Calculations on Ba$_2$YInSe$_5$ (space group Cmc2$_1$) with DFT (PBEsol) yield a mean electron effective mass of 0.20 electron masses.
Calculations on ZnTiO3 (space group C2/m) (on the lattice of ZnSnO3) with DFT (PBE) yield a mean electron effective mass of 1.40 electron masses.
With DFT (PBE), we obtain for LaBiSc2O6 (space group P3m1) (at 5 GPa) a mean electron effective mass of 0.71 electron masses.
Calculations on LaP$_3$O$_8$ (space group Cm) with TPSS (remark: doubtful) yield a mean electron effective mass of 4.58 electron masses.
Calculations on HgBe$_3$S$_2$Se$_2$ (space group Pmm2) ((010) plane strained biaxially by +2%) with r²SCAN+SOC yield a mean electron effective mass of 0.28 electron masses.
With vdW-DF-cx, we obtain for CdHgPBr (space group Pmm2) (under 2 GPa pressure) a mean electron effective mass of 0.14 electron masses.
Calculations on RbCa$_2$AsSe (space group I$\bar{4}$m2) with r2SCAN meta-GGA yield a mean electron effective mass of 0.30 electron masses.
With DFT (PBEsol), we obtain for Ga2Al2PAs3 (space group P-4m2) (remark: doubtful) a mean electron effective mass of 0.14 electron masses.
With DFT (PBE), we obtain for K$_2$PtBr$_4$ (space group P4/mmm) ((001) plane strained biaxially by +0.8%) a mean electron effective mass of 0.77 electron masses.
Calculations on tetragonal ZrO$_2$ (uniaxial strain ε = +3.6% along [110]) with DFT-LDA yield a mean electron effective mass of 0.71 electron masses.
Calculations on SnSiS4 (space group C2) with DFT-LDA yield a mean electron effective mass of 0.58 electron masses.
Calculations on MgCd$_2$ZnS$_4$ (space group Pm) ((001) plane strained biaxially by +1.2%) with DFT-LDA yield a mean electron effective mass of 0.16 electron masses.
With GLLB-SC, we obtain for LiBiSeTe (space group Pmn2$_1$) (+3% strain along the [001] axis, no transverse cell relaxation) a mean electron effective mass of 0.50 electron masses.
With LAK, we obtain for BaGeCO (space group P3m1) a mean electron effective mass of 0.16 electron masses.
Calculations on InGaAlAs3 (space group P3m1) with AM05 (remark: doubtful: the gap is so narrow that the bands may be inverted) yield a mean electron effective mass of 0.03 electron masses.
Calculations on GeSi$_4$C$_5$ (space group R3m) (lattice fixed to that of SnSi$_4$C$_5$) with GFN1-xTB (tight binding) yield a mean electron effective mass of 0.64 electron masses.
Calculations on BiNbC$_2$ (space group P6$_3$mc) (under 1 GPa pressure) with DFT-LDA (remark: doubtful: the gap is so narrow that the bands may be inverted) yield a mean electron effective mass of 0.46 electron masses.
Calculations on MgAl$_2$HfO$_6$ (space group P4/mmm) with r2SCAN meta-GGA (remark: doubtful) yield a mean electron effective mass of 0.70 electron masses.
Calculations on BiOBr (space group P4/nmm) (lattice fixed to that of BiOCl) with PBE+D3(BJ) yield a mean electron effective mass of 0.47 electron masses.
Calculations on wurtzite GaN (space group P63mc) (+0.5% uniaxial strain along [11-20]) with DFT (PBE) yield a mean electron effective mass of 0.15 electron masses. Experiment gives unstrained GaN (wurtzite, P63mc) an electron mass of 0.2 m_e (300 K).
Calculations on wurtzite AlSb (space group P6$_3$mc) with GLLB-SC (remark: doubtful) yield a mean electron effective mass of 0.17 electron masses. In experiments on AlSb (zincblende, F-43m), the electron mass is 0.39 m_e (X minimum).
With DFT (PBEsol), we obtain for Li$_3$InF$_6$ (space group Fm$\bar{3}$m) a mean electron effective mass of 0.67 electron masses.
Calculations on TlCu2Br3 (space group Cmcm) (on the lattice of CsCu2Br3) with AM05 yield a mean electron effective mass of 0.38 electron masses.
With r2SCAN meta-GGA, we obtain for a sheet of ZrPtS2Se2 a mean electron effective mass of 0.40 electron masses.
With DFT (PBEsol), we obtain for zinc blende ZnS (space group F$\bar{4}$3m) (ε$_{biax}$ = +2.4% in the (001) plane, all other strains zero) a mean electron effective mass of 0.16 electron masses. Experiment gives unstrained ZnS (cubic, F-43m) an electron mass of 0.34 m_e.
Calculations on AsGaY$_2$N$_4$ (space group Pm) with DFT-LDA yield a mean electron effective mass of 2.62 electron masses.
With DFT (PBE), we obtain for Sr$_2$BiTaO$_6$ (space group Pmm2) (lattice fixed to that of Ca$_2$BiTaO$_6$) a mean electron effective mass of 2.45 electron masses.
Calculations on WMoO6 (space group Pmm2) (+1.5% uniaxial strain along [001]) with DFT (PBEsol) (remark: doubtful: the gap is so narrow that the bands may be inverted) yield a mean electron effective mass of 0.22 electron masses.
Calculations on CaLa$_2$HfO$_6$ (space group P2$_1$/c) with DFT-LDA yield a mean electron effective mass of 1.87 electron masses.
Calculations on GeWO$_5$ (space group I4mm) (under 4 GPa pressure) with DFT (PBE) (remark: doubtful) yield a mean electron effective mass of 1.11 electron masses.
Calculations on MgZnSiO4 (space group C2/m) with GLLB-SC yield a mean electron effective mass of 0.43 electron masses.
Calculations on Ga$_2$TiO$_5$ (space group C2/c) (+1.6% strain along the [010] axis, no transverse cell relaxation) with optB88-vdW yield a mean electron effective mass of 1.17 electron masses.